Computed values

WMo$_2$N$_3$ in #194 was studied in PET-MAD-S 1.6 (machine-learned potential), where its lowest q = 0 optical phonon frequency ν$_{opt}$ (minus sign if imaginary) equals 69.66 cm⁻¹.

An ultrathin sheet of Sb$_2$Se$_2$Te (-1.5% biaxial strain in its plane) was studied in r2SCAN meta-GGA, where its lowest q = 0 optical phonon frequency ν$_{opt}$ (minus sign if imaginary) equals 53.61 cm⁻¹.